Computed values

* hexagonal ScCu5 (P6/mmm, #191), palladium dopant on a copper site (6-fold site), 6.67% Pd doping: vdW-DF3-opt1 density of states within about 0.4 eV of the Fermi level 0.555 states/eV per atom
* tetragonal CaCrNiAs2 (I-4m2, #119), copper dopant on a chromium site, 1 out of 5: GGA-PBEsol density of states within about 0.4 eV of the Fermi level 0.584 states/eV per atom, spin polarisation near the Fermi level 10.10 %, net spin moment of the cell 5.021 μB, largest spin moment on one atom 1.461 μB
* TaNbIn (I4mm), (100) surface, 8.7 Å film: optB86b-vdW work function 3.96 eV
* (101)-oriented tetragonal Zn2SiO4 surface (I-42m, #121), 8.1 Å thick film: MACE-MPA-0 (machine-learned potential) surface energy 0.64 J/m2
* (110)-oriented tetragonal NbW2Ge2Si4 surface (I4mm, #107), 9.2 Å thick film: HISS (remark: doubtful: it includes the strain energy of another functional's geometry) surface energy 2.43 J/m2
* orthorhombic Pd2Se3 (Cmcm, #63), isolated sheet, 3 monolayers: LDA calculated band gap 0.15 eV
* TiNb2Ge2 (P4/mbm): rMS-RPBEl calculated band gap 0.00 eV
* (100)-oriented tetragonal MgLaPdSi2 surface (I-4m2, #119), 8.3 Å thick film: TASK work function 3.34 eV
* (100)-oriented orthorhombic GeSe surface (Imm2, #44), 11.3 Å thick film: r2SCAN+rVV10 surface energy 0.48 J/m2
* (11-20)-oriented rhombohedral PtPdAgB surface (R3m, #160), 4.6 Å thick film: BLYP work function 4.22 eV
* rhombohedral Ba2BiTaO6, chromium dopant on a bismuth site, 1 out of 4: r²SCAN lattice constant a 5.995 Å, lattice constant c 14.57 Å, mean distance from the doped site to its 6 nearest neighbours 2.136 Å, change in volume per atom -4.200 %
* (0001)-oriented hexagonal CoAl3 surface (P6_3/mmc, #194), 3.7 Å thick film: HSE06 density of states within about 0.2 eV of the Fermi level 0.466 states/eV per atom, spin polarisation near the Fermi level 1.56 %, largest spin moment on one atom 1.453 μB
* rhombohedral Te2As2S (R-3m, #166), isolated sheet, 2 monolayers: MS-PBEl ionization potential 4.75 eV
* tetragonal In9Sn2Bi (P4/mmm, #123), neutral indium-on-tin antisite defect, supercell size: 24 atoms, reference: pure elements: GGA-PBEsol formation energy -0.01 eV
* rhombohedral SrZrPI (R3m, #160): GGA-PBEsol volume 26.3 Å³/atom
* K2SrSnBr6 (R3), Sb substituting for Sn, 1 in 4: r²SCAN net spin moment of the cell 1 μB, largest spin moment on one atom 0.465 μB